## sapphire (aluminium oxide), Al-site Ta, q = 0, S = 1, approximate C3 symmetry
r²SCAN on HSE06 geometries results
total spin population on the Al atoms: 0.07 electrons
total spin population on the O atoms: 0.53 electrons
total spin population on the Ta atoms: 1.40 electrons

## HF-induced cleavage of the Si-C bond of SiF3-C6H5 in water (cluster model of an as-deposited or plasma-treated low-k film), 3 added explicit waters, c(etchant) = 1 mol/L, along the associative path
LC-ωPBE-D3(BJ)/SMD//B3LYP-D4 results
remark: this method missed its lab check; the change with temperature is unreliable
per-bond log10 TST rate (rate in s⁻¹) for 1 M etchant at T = 80 °C: -5.5

## near-interface C_O plus H in an a-HfO2/a-InGa3Zn2O8 stack, depth in a-InGa3Zn2O8 = 1.9 Å, relative to interface 1
HSE06 results
remark: one site in one model; includes a wider rearrangement of the stack; an unsure charge correction; the passivant doesn't stay bonded at the defect; not checked against measurements
binding energy with respect to atomic H (positive = exothermic binding) at EF = EV of amorphous InGa3Zn2O8: 5.42 eV
Eb(H) at EF = midgap of a-InGa3Zn2O8 (vs. free H atom, Eb > 0 means bound): 3.99 eV

## interstitial H in non-crystalline In-Mg oxide of metal ratio In:Mg = 5:1, realization no. 3 of the 145-atom cell, electron chemical potential at the CBM, atomic reference ½H2
r²SCAN results
remark: a learned potential made the glass; not checked against measurements; the trap may ionise in a larger cell; includes a lasting rearrangement of the glass
E_form at the most stable site (OH beside 2 trapped e⁻, q = -1): 0.87 eV

## α-cristobalite SiO2(101) surface with 4.9 single silanol groups/nm², reaction O-SiH2(NEt2)* + NH3 → O-SiH(NH2)(NEt2)* + H2 (co-reactant's ligand exchange; following O-H* + SiH2(NEt2)2 → O-SiH2(NEt2)* + HNEt2; the grafted Si is bonded to one O of the surface), lateral cell size 1.63 nm²
r²SCAN+rVV10 results
E_HOMO − E_vac of the slab after the reaction step with any gaseous product removed: -5.28 eV
position of the reacted slab's lowest empty electronic state relative to E_vac after release of any product gas: -1.07 eV
Δμz per cell (z outward, surface after the step minus surface before, any gaseous product removed): -0.03 e Å

## TiCpCl3 adsorbed on Al-terminated Al3Ti(110) precovered with 17.1 H per nm², 1.4 nm² cell
rev-vdW-DF2 results
remark: this method missed its lab check on clean surfaces; the layer rearranges into a higher form than its reference, and a lower one may exist; the search may have missed a lower arrangement of the layer
surface binding energy of the adsorbate, Eb (negative if bound): -1.11 eV
adsorption energy relative to that on the clean surface (positive = destabilized): -0.19 eV

## clean Si(001)-(2×1) surface, gain peak (mostly the Sn-H stretch of SnH bonded to three Si) in the infrared difference spectrum (after less before, reacting groups only, field normal to the surface, 20 cm-1 line width) of the step AsH3(g) → AsH2* + H* (at the two atoms of one dimer (bare Si and bare Sn)), A_cell = 2.4 nm²
r²SCAN+rVV10 results
remark: not checked against measurements; the product may have lower forms
gain in integrated IR intensity per cell, taken as that of one line of matching height: 33 km/mol

## F added to a regular As-As bond near the interface of Al2O3 on the As-terminated (001) face of GaAs, top interface Al2O3/GaAs(001) with As termination, no. 1, 1.0 Å on the GaAs side
HISS results
remark: one site in one model; the passivant doesn't stay bonded at the defect; the defect moves or rebonds away from this site; not checked against measurements
E_bind of F (isolated-atom reference, positive = stable against loss of the atom), same charge 0 with and without the atom: 4.55 eV

## reaction Ti(N(CH3)2)4* → Ti(CH3NCH2)(N(CH3)2)3* + H* on Si/Ti-terminated C54-TiSi2(131) (axes a < b < c)
rev-vdW-DF2 results
remark: this method puts whole depositions too far uphill
reaction energy relative to isolated adsorbed species, without coadsorbate interactions: -0.34 eV

## gas-phase dissociation MnCp(C2Me2)(CO) → Mn(C2Me2)(CO) + Cp, C2Me2: 2-butyne
ωB97M-V//ωB97X-D3(BJ) results
remark: not checked against measurements; a ground state's spin is unsure; spin-contaminated
bond cleavage energy at 0 K: 3.33 eV

## amorphous Ga-Zn oxide (Ga:Zn = 2:1), O atom (bonded to 2 Ga and 1 Zn; 3.16 Å from the defect) at an O vacancy holding one H (charge +1; as H on metal; the missing O was bonded to 3 Ga; nearest metals Ga at 1.7 Å, Ga at 2.1 Å, Ga at 3.0 Å, Ga at 3.0 Å and Zn at 3.1 Å)
LAK on r²SCAN geometries results
remark: such values missed their lab check; a learned potential made the glass
oxygen-17 quadrupolar coupling C_Q: -4.36 MHz

## amorphous InZnO_x (In/Zn = 1/3), Zn atom (bonded to 4 O; 2.92 Å from the defect) at an O vacancy with one H 3.2 Å away (charge -1; as H on metal; the missing O was bonded to 4 Zn; the metals nearest to the vacant site are Zn at 1.5 Å, Zn at 1.6 Å, Zn at 2.0 Å, Zn at 2.7 Å and Zn at 3.2 Å)
r²SCAN results
remark: not checked against measurements; a learned potential made the glass; it may ionize in a larger cell; metals trap two of the electrons, and in HSE06 such forms are almost never as stable as charge +1; without the cell's charged background, about 0.2 eV higher per unit of positive charge; with the core hole its sign may differ
initial-state zinc 1s core-electron binding energy minus its mean value in the film without defects: -0.50 eV
Zn 1s BE shift (initial state only, same atom, defective minus pristine): -0.12 eV

## H2* → 2 H* on Al-terminated RuAl(100) at 5.6 I nm⁻² precoverage, lateral cell area: 1.07 nm²
optB88-vdW//rev-vdW-DF2 results
remark: the same calculation in rev-vdW-DF2 missed its lab check on clean surfaces' barriers; a stray imaginary mode, so a lower structure may lie near
activation energy (Ea) relative to the adsorbed reactant state: 0.98 eV

## missing O atom near the interface of SiO2 on a relaxed Si0.25Ge0.75(001) substrate, d = 3.1 Å from interface 1 into a-SiO2, local coordination 2 × Si
HSE06 results
remark: one site in one model; one charge is only metastable; not converged with the cell's size; this method missed its lab check; includes rebonding
ΔQ (+1/0): 11.8 amu^½ Å

## gaseous GaHFCl, name: chlorofluorohydridogallium
G0W0@ωB97X-D3(BJ)//ωB97X-D3(BJ) results
remark: not checked against measurements
ionisation energy of occupied level 2, counted from the highest, degenerate levels grouped: 12.4 eV
ionisation energy of occupied level 3, counted from the highest, degenerate levels grouped: 12.9 eV
ionisation energy of occupied level 4, counted from the highest, degenerate levels grouped: 14.5 eV
ionisation energy of occupied level 5, counted from the highest, degenerate levels grouped: 14.6 eV
ionisation energy of occupied level 6, counted from the highest, degenerate levels grouped: 14.8 eV
ionisation energy of occupied level 7, counted from the highest, degenerate levels grouped: 17.0 eV

## o-hafnium dioxide (Pca2_1, no. 29), defect pair of Hf-site Zr and Hf-site Ti, charge -2, spin 1, about C1 symmetry, nucleus: O with 3 Hf at 2.11 to 2.17 Å and 1 Ti at 2.19 Å, 2.19 Å from the atom with the most spin
HSE06 results
remark: the electron may be partly the host's own
isotropic ¹⁷O hyperfine constant A_iso: 2.19 MHz
¹⁷O dipolar hyperfine coupling T (A∥ = a_iso + 2T): 0.49 MHz
oxygen-17 quadrupole coupling constant (QCC): -1.41 MHz
EFG asymmetry parameter η: 0.53
net unpaired spin inside the atomic Voronoi polyhedron: 0.031 electrons
net s-electron spin within the atom's projector augmented-wave sphere: -0.001 electrons

## a-InGaZnO (In:Ga:Zn = 5:1:6), In atom (bonded to 5 O at 2.05 to 2.35 Å), non-defective cell, melt-quench realization 5
LAK on r²SCAN geometries results
remark: such values missed their lab check, which had only other elements; a learned potential made the glass
indium-115 quadrupolar coupling C_Q: -225 MHz

## reactant complex (RC) for ReCl5 + CH3CH(CH3)OH → Re(CH3CH(CH3)O)Cl4 + HCl (protolysis, gas phase), S = 1
PW6B95-D3(BJ)//ωB97X-D3(BJ) (ωB97X-V for some structures) results
remark: not checked against measurements; strong spin-orbit coupling is left out
relative enthalpy at 298 K (vs. separated reactants): -75.0 kJ/mol

## InMe3 adsorbed on bare 4H-SiC(11-20), coverage 0.93 per nm², intact
r²SCAN+rVV10 results
remark: this method missed its lab check; partly dissociated, with a bond stretched by over 18%; at best metastable, as a reacted form is lower in r2SCAN+rVV10
adsorption energy, negative when adsorption is favourable: -3.07 eV

## MgO (Fm-3m), Na on Mg's site next to a vacancy of Mg, charge +1, spin 2, about C2v symmetry, nucleus: Na with 6 O at 2.21 to 2.25 Å, part of the defect, 2.25 Å from the atom with the most spin
PBEsol on HSE06 geometries results
sodium-23 electric quadrupole coupling constant eQV_zz/h: -1.14 MHz
net unpaired spin inside the atomic Voronoi polyhedron: -0.002 electrons

## amorphous ZrO2 film on amorphous SiO2, Zr atom (bonded to 5 O at 1.94 to 2.24 Å and 1 Si at 2.88 Å; 2.0 Å from the defect's centre; 1.3 Å into the amorphous ZrO2 from the interface) at an O vacancy (charge 0; 0.3 Å into the amorphous ZrO2 from the interface) in a stack
PBEsol ΔSCF on HSE06 geometries results
remark: atoms' shifts narrowly missed their lab check; one small model of the interface
Zr 3d core-electron binding energy shift (ΔCEBE), zeroed at the interior average of the amorphous ZrO2 film without the defect: -0.45 eV
Zr 3d core-level shift in the initial-state approximation, relative to the average for atoms inside the amorphous ZrO2 in the absence of the defect: -0.41 eV
final-state contribution to the Zr 3d core-level shift relative to the mean line inside defect-free amorphous ZrO2: -0.04 eV

## amorphous InGaO_x (In/Ga = 1/2), Ga atom (bonded to 4 O; 3.89 Å from the defect) at an O vacancy (charge 0; the missing O was bonded to 1 In and 2 Ga; nearest metals Ga at 1.5 Å, In at 1.5 Å, Ga at 2.5 Å, Ga at 3.3 Å and In at 3.4 Å)
r²SCAN results
remark: such values missed their lab check; a learned potential made the glass
C_Q(⁷¹Ga): -13.8 MHz
EFG asymmetry parameter η: 0.32

## Zn4SeS3 (P-43m, no. 215), Zn-site Mo, alloy with ordered site occupancies
DD-RSH-CAM results
photoluminescence linewidth at room temperature for recombination of a valence-band hole with the defect in charge state 0: 0.34 eV

## N_O point defect close to the interface of amorphous Al2O3 on amorphous InGa3Zn2O8, 5.2 Å into the amorphous Al2O3 from interface 1, at a site bonded to 4 Al, Fermi level at the VBM of amorphous InGa3Zn2O8, against N2 molecules and O2 molecules
r²SCAN results
remark: one site in one model; includes a wider rearrangement of the stack; not checked against measurements
formation energy (q = +3): 3.05 eV
formation energy (q = +2): 3.73 eV

## CoSi2 (Fm-3m), fluorite-type structure, in shear on (111) along [11-2], other stresses relaxed
r²SCAN results
remark: past the first instability in r2SCAN
min. Si-Si distance at max. stress (neighbors defined at zero strain): 2.31 Å
maximum Si-Si distance at maximum stress among pairs that are neighbors at zero strain: 3.35 Å
minimum Co–Si distance at maximum stress among atoms that are neighbors in the unstrained crystal: 2.3 Å
largest separation of initially neighbouring cobalt and silicon atoms at the highest stress reached: 2.59 Å

## one adsorbed Ge atom on an Zn(0001) substrate
r²SCAN+rVV10 results
remark: not checked against measurements
E_ads (vs. isolated atom, negative = bound): -2.920 eV

## amorphous InZnO_x (In/Zn = 2/1), O atom (neighbours Zn at 1.92 Å (which has 3 O), Zn at 1.98 Å (4 O), In at 2.11 Å (5 O), In at 2.57 Å (5 O); 2.47 Å from the defect) at interstitial H (charge -1; as H on metal; nearest metals In at 1.7 Å, Zn at 1.8 Å, In at 2.1 Å, In at 3.3 Å and In at 3.4 Å)
r²SCAN ΔSCF results
remark: not checked against measurements; a learned potential made the glass; usually not the lowest form at this charge; without the cell's charged background, about 0.2 eV higher per unit of positive charge
O 1s core-level shift (CLS) from the mean O binding energy in the pristine film: -0.20 eV

## bulk ZnSe (F-43m) in which 1.56% of the selenium sites are occupied by chlorine (impurity density 3.4×10²⁰ cm⁻³), periodic dopants in the neutral charge state, lattice vectors of the r2SCAN-relaxed undoped host, spin-orbit effects omitted
TASK on r²SCAN geometries results
remark: not checked against measurements
electron–dopant coupling strength (RMS matrix element × cell volume, Δk = 0.48 Å⁻¹, 0.94 eV from the CB edge): 99 eV Å³

## bare, unpassivated (100) TiN, Si atom (bonded to 3 H, and to 2 Ti of the surface) of intact adsorbed SiH3, θ = 0.86 nm⁻²
PBEsol ΔSCF on r²SCAN+rVV10 geometries results
remark: its lab check passed, but had no case like this
BE(Si 2p3/2) relative to the Fermi edge with single-line experimental calibration: 99.80 eV

## vanadium mononitride (P-6m2, no. 187), vanadium-site Ca, Δμi ≤ 0 and vacancy E_f ≥ 0 as the only bounds on the rich limits, no limits from other compounds
optB86b-vdW on r²SCAN geometries results
remark: not checked against measurements; a structure wasn't relaxed in its final electronic state
solution energy of Ca under V-rich conditions, relative to bulk Ca: 4.68 eV
solution energy of Ca under N-rich conditions, relative to bulk Ca: 1.95 eV

## aluminium nitride, defect pair of N-site O and Al-site Li, charge +1, spin 1, about Cs symmetry, nucleus: O with 3 Al at 1.87 to 1.88 Å and 1 Li at 1.94 Å, part of the defect, 3.45 Å from the atom with the most spin
r²SCAN on HSE06 geometries results
oxygen-17 quadrupole coupling constant (QCC): 2.41 MHz
net unpaired spin inside the atomic Voronoi polyhedron: 0.003 electrons

## aqueous [FeBr2(H2O)4]⁺, octahedral, sextet
ωB97M-V/SMD//B3LYP-D4 with no outer waters results
HOMO eigenvalue: -9.789 eV
E_LUMO (possibly a diffuse state): -2.034 eV
continuum solvation energy: -388.0 kJ/mol
electric dipole moment with respect to the center of mass: 19.37 D